First-principles data

| Compound | System | Functional | Remark | O 1s core-electron binding energy (CEBE) from the Fermi level, with one-line calibration to experiment [eV] |
|---|---|---|---|---|
| a-Al2O3 between two TiN(001) contacts | O atom (bonded to 3 Al at 1.73 to 1.82 Å; 2.6 Å from the defect's centre; 3.7 Å into the amorphous Al2O3 from the electrode's outer plane) at N on O's site (2.1 Å into the amorphous Al2O3 from the electrode's outer plane) in a stack | r2SCAN ΔSCF | atoms' shifts narrowly missed their lab check; one small model of the interface; the stack has a lower, rebuilt form; the oxide's binding energies are probably too high | 532.37 |